DFT results

According to r²SCAN+rVV10, rhombohedral Cs₄CeY₃Se₈ (R-3m, No. 166) has an electron effective mass mn* (density of states) of 0.91 m_e, a conduction band effective density of states Nc at 300 K of 2.2e+19 cm^-3, an energy separation to the next conduction band of the same spin of 0.00 eV, an opposite-spin CB edge relative to the overall CB minimum of 0.03 eV, a density of states effective mass of holes of 16 m_e and a VB effective density of states at 300 K of 1.6e+21 cm^-3.

According to DFT-r2SCAN, rhombohedral Tl₂Zr₃OF₁₂ (R-3m, No. 166) has an elastic modulus c11 of 166 GPa, an elastic modulus c12 of 64.6 GPa, an elastic modulus c13 of 30.8 GPa, an elastic modulus c33 of 79.3 GPa, an elastic modulus c44 of 20.0 GPa and an elastic modulus c14 of -0.1 GPa.

At the DFT-r2SCAN level, Ca7Sn2GeN2 (Cmmm) (remark: metallic, and in good metals electrons carry most of the heat) shows a Pugh's ratio B/G of 1.22, a speed of sound (longitudinal) of 5.49 km/s, a shear sound velocity of 3.44 km/s, a Debye velocity of 3.78 km/s, a Debye temperature TD of 394 K and a lower limit of lattice thermal conductivity of 0.84 W/(m·K).

According to r²SCAN+rVV10, orthorhombic Rb₂LiInAs₂ (Ibam, No. 72) has a DOS-weighted average of E − E_VBM over occupied As 4s states of -9.67 eV, an As 4p orbital occupancy per atom of 4.3 and a DOS-weighted average of E − E_VBM over occupied As 4p states of -1.50 eV.

At the DFT-r2SCAN level, tetragonal Ca₂Ru₃RhSi₄ (P-4m2, No. 115) shows a worst-axis resistivity scaling figure of merit ρ0 × λ of 24.0 ×10⁻¹⁶ Ω m².

According to DFT-r2SCAN, Ti12In3Ga (P4/mmm) has a worst-axis resistivity scaling figure of merit ρ0 × λ of 27.5 ×10⁻¹⁶ Ω m² and a spin polarisation of the current of 15 %.

According to DFT-r2SCAN, Mg8AuGa2 (C2/m) has an ε2^inter(0.5 eV) of 71, an ε2^inter(0.75 eV) of 42, an ε2^inter(1 eV) of 40, an ε2^inter(1.25 eV) of 52, an ε2^inter(1.5 eV) of 51 and an ε2^inter(2 eV) of 31.

At the r²SCAN+U level, monoclinic KSr₂PuBr₈ (P2/m, No. 10) shows an enthalpy of formation of -2.18 eV per atom.

According to r²SCAN+rVV10, orthorhombic Cs₂AuF (Pnma, No. 62) has a theoretical energy band gap of 3.18 eV.

According to DFT-r2SCAN, orthorhombic AgAu₅Al₄ (Immm, No. 71) has an unscreened plasma energy of the conduction electrons of 5.79 eV, an unscreened plasma energy (minimum over polarisation directions) of 5.67 eV, a plasmonic FOM (−Re ε/Im ε) at 633 nm of 0.49, a solar absorptance αs (opaque) of 28 %, a T_vis of a 10 nm film of 20 % and a width of the energy range where the principal components of Re ε differ in sign of 0.00 eV.

At the r²SCAN+U level, rhombohedral Y₆PuO₁₂ (R-3, No. 148) shows an enthalpy of formation of -3.74 eV per atom.

According to r²SCAN+rVV10 shifted to the HSE06 gap, monoclinic HgGaCl₃ (P2₁, No. 4) has a refractive index at 589 nm at 10° to the c axis of 2.00, a b-axis refractive index at 589 nm of 2.02 and a refractive index at 589 nm nearly normal to the bc plane of 2.34.

According to DFT-r2SCAN, tetragonal CaZrCo₄P₄ (P4/mmm, No. 123) has an unscreened plasma energy of the conduction electrons of 3.63 eV, an unscreened plasma energy (minimum over polarisation directions) of 3.41 eV, an energy of the lowest-lying plasmon of 20.09 eV, a solar absorptance αs (opaque) of 49 %, a T_vis of a 10 nm film of 30 % and a width of the energy range where the principal components of Re ε differ in sign of 0.00 eV.

According to r²SCAN shifted to the HSE06 gap, monoclinic Cs₂NaCo(CN)₆ (P2₁/c, No. 14) has a long-wavelength index of refraction of 1.61, a clamped-ion dielectric permittivity ε(∞) of 2.58, a real refractive index (589 nm) of 1.62, a long-wavelength refractive-index anisotropy of 0.003, a birefringence Δn at 589 nm of 0.004 and an Abbe number (νd) of 53.

According to r²SCAN+rVV10, orthorhombic C₁₅H₁₂S₄ (P2₁2₁2, No. 18) has an energy offset between the first and second valence bands of 0.00 eV.

At the DFT-r2SCAN level, tetragonal Mn₄Zn₅ (I4/mmm, No. 139) shows a dNN(Mn–Zn) of 2.69 Å and a Zn–Zn nearest-neighbor distance of 2.69 Å.